Simulation summary

[HSE06-D3(BJ)//r2SCAN+rVV10] α-cristobalite SiO2(101) with 4.9 single silanols per nm², reaction O-SiH(NMe2)2* + OH → O-SiH(NMe2)(NMeCH2)* + H2O (hydrogen abstraction by a radical; following O-H* + SiH(NMe2)3 → O-SiH(NMe2)2* + HNMe2; the grafted Si is bonded to one O of the surface), 1.63 nm² cell: calculated E_LUMO − E_HOMO of the thin slab before the step (surface states counted) = 5.27 eV, energy of the slab's highest occupied state with respect to vacuum prior to reaction = -6.13 eV, E_LUMO of the slab vs. vacuum (before the step) = -0.86 eV, calculated HOMO–LUMO gap of the thin slab after reaction (including surface states, any gaseous by-product removed) = 2.98 eV, highest occupied level of the slab relative to the vacuum level after the reaction and removal of any gaseous product = -4.12 eV, E_LUMO − E_vac of the slab after reaction, with any gaseous byproduct removed = -1.14 eV